Computed values

Calculations on an O atom (bonded to 2 In and 2 Zn; 3.84 Å from the defect) at interstitial H (charge +1; as a hydroxyl; nearest metals Ga at 2.3 Å, Ga at 2.7 Å, In at 2.8 Å, Zn at 2.9 Å and In at 3.0 Å) in amorphous InGaZnO₄ generated with a cooling rate of 3 K/ps with r2SCAN (remark: not checked against measurements; a learned potential made the glass; includes a lasting rearrangement of the glass; without the cell's charged background, about 0.2 eV higher per unit of positive charge; with the core hole its sign may differ) yield a ΔEB(O 1s, initial state) with respect to the pristine-film O average of 0.28 eV and a defect-induced initial-state shift in the O 1s binding energy of the same atom of 0.13 eV.